Calculated properties

We ran HSE on Fe substituting for Si in 4H-SiC (4H polytype, charge -1, spin 5/2, on the hexagonal site of Si, about C3v symmetry, nucleus: Si with 4 C at 1.84 to 1.90 Å, 3.08 Å from the atom with the most spin, mean of 6 alike) (remark: the isotropic part lacks core polarization) and found that its isotropic ²⁹Si hyperfine coupling a is -3.78 MHz and its axial ²⁹Si hyperfine coupling b (A∥ = a + 2b) is -0.60 MHz.
When a C-vacancy complex (V_Si–C_Si) in Si (charge -1, spin 1/2, about Cs symmetry, nucleus: Si with 4 Si at 2.35 to 2.36 Å, 3.81 Å from the atom with the most spin, mean of 2 alike) is calculated with r²SCAN on HSE06 geometries (remark: the isotropic part lacks core polarization), the isotropic ²⁹Si hyperfine coupling a is -34.8 MHz and the axial ²⁹Si hyperfine coupling b (A∥ = a + 2b) is -4.81 MHz.